Computed values

- TcBi2YO8 (001) surface (space group C2/m, No. 12): r²SCAN semi-local DFT ionization potential (IP) 7.75 eV, electron affinity at the semilocal level 5.82 eV